Simulation summary

Compound	Symmetry	Case	Functional	Result
TaZr4Zn3	P4/mmm	-	r²SCAN	E_f -0.2 eV atom⁻¹
K2CdSiS3Te	Cm	at the lattice parameters of Ag2CdSiS3Te	r²SCAN	calculated Eg^dir 1.856 eV
WMoSiGe3	Amm2	-	r²SCAN	resistivity ρ at 300 K 21 μΩ-cm
PdAuO2	P63/mmc	-	GGA-PBEsol	mean atomic volume 14 Å3/atom